Calculated properties

Within r2SCAN+rVV10, In₃AlN₃Sb [P3m1, no. 156] is found to have a density of states N(E) averaged over approximately E_F ± 0.2 eV of 0.181 states/eV per atom. InS₂ [P3̄m1, no. 164] was studied in rev-vdW-DF2, where its density of states N(E) averaged over approximately E_F ± 0.2 eV equals 0.706 states/eV per atom and its average v_F equals 5.148 10⁵ m/s. Within SCAN, TiPtGe [P4/nmm] (+2.25% biaxial strain in the (001) plane, other dimensions held) is found to have a density of states N(E) averaged over approximately E_F ± 0.2 eV of 0.337 states/eV per atom. LaCoSn₆ [P4/mmm, no. 123] (under an applied pressure of 1 GPa) was studied in r2SCAN+rVV10, where its density of states N(E) averaged over approximately E_F ± 0.2 eV equals 0.790 states/eV per atom. Mn₅Fe [Cm, no. 8] (+0.8% (100) biaxial strain) was studied in DFT (r2SCAN), where its density of states N(E) averaged over approximately E_F ± 0.2 eV equals 1.185 states/eV per atom, its energy relative to the unstrained structure equals 2.250 meV atom⁻¹ and its mean in-plane normal stress in the tension-positive convention equals 4.188 GPa. Within MS-PBEl, Pd₂BiTe [P6̄m2, no. 187] (uniaxial [11̄00] strain of -2.4%) is found to have a density of states N(E) averaged over approximately E_F ± 0.2 eV of 0.497 states/eV per atom and an average v_F of 6.136 10⁵ m/s. Within WC, Hf₆Al₂O [P3̄m1, no. 164] is found to have a density of states N(E) averaged over approximately E_F ± 0.2 eV of 0.937 states/eV per atom. Within LAK, MgAu₅Ag₂ [I4/mmm, no. 139] is found to have a density of states N(E) averaged over approximately E_F ± 0.2 eV of 0.272 states/eV per atom.